1. perovskite BaZrS3 in Pnma: HSEsol net magnetic moment μ 0.00 μB/atom